Computed values

Task: estimate the HSE result for Ir in an interstitial position in As1 Ga1 (charge +2, spin 1/2, about Cs symmetry, nucleus: As with 4 Ga at 2.45 to 2.46 Å, 6.19 Å from the atom with the most spin, mean of 2 alike).
Answer: ⁷⁵As NQCC 10.2 MHz, ηQ 0.58, net spin within the atom's Voronoi cell 0.019 electrons, s contribution to the site's PAW-sphere spin magnetisation 0.002 electrons and l = 1 component of the spin population in the atom's PAW sphere 0.009 electrons